Simulation summary

Formula & Space group & Case & Theory & Remark & Result & expt. \\
\hline
Ga$_{2}$AlAs$_{3}$ & Imm2 & - & revTPSS & - & computed largest energy gap near the Fermi level 0.843 eV; computed energy gap between occupied and unoccupied states 0.843 eV & - \\
ordered Nb$_{3}$Al$_{0.5}$Ga$_{0.5}$ & Pm$\bar{3}$ & - & r²SCAN & - & unit-cell edge length a 5.166 Å & - \\
Mo$_{2}$S$_{2}$SeTe & P3m1 & neutral Te vacancy (VTe), 24-atom supercell & PBE+D3(BJ) & - & avg. 1NN radial relaxation around the defect (+ outward, − inward) -0.055 Å; max. displacement of host atoms 0.086 Å & - \\
β-Nb2N & P-31m & neutral Nb interstitial, 27-atom cell & GGA-PBEsol & - & N(E) within ~0.4 eV of E$_{F}$ 0.500 states/eV per atom & - \\
(110)-oriented cubic gallium nitride surface & - & 14.6 Å thick layer & HSE06@PBE & - & ionization potential 6.65 eV & GaN (P63mc): ionisation energy 7.5 eV (p-type; sum of electron affinity and band gap) \\
gallium(II) sulfide & R3m & 2D sheet, 4-layer & PBE+D3 & doubtful & CBM depth below vacuum 3.73 eV & - \\
MoSSe & P$\bar{6}$m2 & P-on-Se substitution (PSe), sublattice concentration 1/8 & LDA & - & computed energy gap between occupied and unoccupied states 0.000 eV & - \\
TiSiC$_{2}$ & P3m1 & As-on-C substitution (AsC) (next to 1 Si and 3 Ti), -1.5% biaxial strain in the (0001) plane (indexed on the ordered cell), 1 in 16 & SevenNet-l3i5 (machine-learned potential) & - & ΔE$_{sub}$ 1.44 eV & - \\
YGa$_{2}$ & P6/mmm & neutral Ga vacancy (VGa), yttrium-rich, 24 atoms/cell & LDA & doubtful: it includes the strain energy of another functional's geometry & defect formation energy 0.91 eV & - \\
scandium aluminate & R$\bar{3}$c & - & AM05 & - & hole eff. mass (directional harmonic avg.) 0.893 m₀ & - \\
2H-molybdenum ditelluride & - & - & rev-vdW-DF2 & - & electron band mass 0.50 m₀ & - \\
HfZr & R-3m & (10-10) surface, 5.5 Å film & GGA-PBE & - & work function Φ 3.79 eV & - \\
NiAg$_{2}$Cu$_{3}$ & C2/m & - & PET-OMat-S (machine-learned potential) & - & Hill shear modulus 38.82 GPa; Hill Young's modulus E$_{H}$ 105.8 GPa; Poisson's ratio (Voigt–Reuss–Hill average) 0.362; polycrystalline longitudinal sound velocity 4.360 km s⁻¹; isotropic aggregate V$_{S}$ 2.027 km s⁻¹; θ$_{D}$ from the mean sound velocity 284.6 K & - \\
Fe$_{2}$Ni$_{3}$ & - & (100)-cut slab, roughly 7 Å in thickness, corresponding to a {211} face of the cubic parent & GGA-PBEsol & - & work function Φ 4.40 eV & - \\
Ga2AlSb3 & P3m1 & (11-20) surface, 8.8 Å film & PW91 & - & CBM depth below vacuum 3.78 eV & - \\
(010)-oriented KLaC$_{2}$O$_{6}$ surface & Cm & 7.8 Å thick layer & GGA-PBEsol & - & γ$_{surf}$ 0.33 J/m2 & - \\